* pristine TiN(100), surface Ti atom (bonded to 5 N, and to C of the adsorbate; 0.2 Å above the adsorbate-free surface's top heavy atom) beside intact adsorbed tricarbonyl(1,3-cyclohexadiene)ruthenium, adsorption density 0.86 nm⁻²: r2SCAN ΔSCF on r2SCAN+rVV10 geometries (remark: its lab check passed, but had no case like this; its calibration, in a metal, may not carry over) Ti 2p3/2 core-level binding energy relative to EF (calibrated against one experimental peak) 454.76 eV